{"compound": "bare α-Al2O3(0001)", "system": "ordered monolayer of the phosphonic acid C18H39O3P (R-PO(OH)2 → RPO3H* + H*, R = octadecyl, H* on a surface anion), 2.56 molecules per nm², 1 per cell", "method": "rev-vdW-DF2", "remark": "this kind of calculation missed its lab check; such changes were mostly too negative; protons moved, so the layer isn't quite the equation's product; includes a rearrangement of the surface", "change in work function after coating, taken as the vacuum-level step with band bending neglected [eV]": -0.33}
{"compound": "(101) surface of α-cristobalite SiO2 with a single-silanol density of 4.9 nm⁻²", "system": "ordered monolayer of the silanetriol C2H8O3Si (O-H* + R-Si(OH)3 → O-Si(OH)2R* + H2O, R = ethyl), molecular coverage 2.45 nm⁻², 1 per periodic cell", "method": "rev-vdW-DF2", "remark": "this kind of calculation missed its lab check; such changes were mostly too negative; the silanes aren't cross-linked", "change in work function after coating, taken as the vacuum-level step with band bending neglected [eV]": 0.00}
{"compound": "unmodified ZrO2(-111) in the monoclinic phase", "system": "ordered monolayer of the amine C4H11N (R-NH2 → RNH2*, R = butyl), molecular coverage 4.51 nm⁻², 2 per periodic cell", "method": "rev-vdW-DF2", "remark": "this kind of calculation missed its lab check; such changes were mostly too negative", "change in work function after coating, taken as the vacuum-level step with band bending neglected [eV]": -2.51}
{"compound": "bare W(110)", "system": "ordered monolayer of the phosphonic acid C4H11O3P (R-PO(OH)2 → RPO3* + H2, R = butyl), 3.54 molecules per nm², 1 per cell", "method": "r²SCAN+rVV10 on rev-vdW-DF2 geometries", "remark": "this kind of calculation missed its lab check; such changes were mostly too negative", "work function difference (coated minus uncoated) [eV]": -1.62}
{"compound": "bare Mo(110)", "system": "ordered monolayer of the thiol C11H24OS (R-SH → RS* + ½ H2, R = 11-hydroxyundecyl), 4.09 molecules per nm², 2 per cell", "method": "r²SCAN+rVV10 on rev-vdW-DF2 geometries", "remark": "this kind of calculation missed its lab check; such changes were mostly too negative", "work function difference (coated minus uncoated) [eV]": -3.17}
{"compound": "clean ruthenium (0001) surface", "system": "ordered monolayer of the phosphonic acid C12H11O3P (R-PO(OH)2 → RPO3H* + ½ H2, R = biphenyl-4-yl), molecular coverage 3.17 nm⁻², 1 per periodic cell", "method": "BEEF-vdW on rev-vdW-DF2 geometries", "remark": "this kind of calculation missed its lab check; such changes were mostly too negative", "work function difference (coated minus uncoated) [eV]": -1.36}
{"compound": "unmodified HfO2(-111) in the monoclinic phase", "system": "ordered monolayer of the carboxylic acid C12H24O2 (R-COOH → RCOO* + H*, R = undecyl, H* on a surface anion), molecular coverage 4.58 nm⁻², 2 per periodic cell", "method": "optB88-vdW on rev-vdW-DF2 geometries", "remark": "this kind of calculation missed its lab check; such changes were mostly too negative", "change in work function after coating, taken as the vacuum-level step with band bending neglected [eV]": -1.42}
{"compound": "bare monoclinic WO3(001)", "system": "ordered monolayer of the carboxylic acid C12H24O3 (R-COOH → RCOO* + H*, R = 11-hydroxyundecyl, H* on a surface anion), 3.69 molecules per nm², 2 per cell", "method": "rev-vdW-DF2", "remark": "this kind of calculation missed its lab check; such changes were mostly too negative; protons moved, so the layer isn't quite the equation's product", "change in work function after coating, taken as the vacuum-level step with band bending neglected [eV]": -1.72}